Computed values

At the PBEsol level, In3ScO6 in R-3 shows a formation energy per atom of -2.13 eV per atom.
At the PET-MAD-S 1.6 (machine-learned potential) level, CuAsN2 in P1 shows a formation energy per atom of 0.56 eV per atom.
According to BLYP, Mg4Zn3O7 in R3m has a formation energy per atom of -2.30 eV per atom.
According to rMS-RPBEl, TiGe in P2_13 (remark: doubtful: it includes the strain energy of another functional's geometry) has a formation energy per atom of -0.51 eV per atom.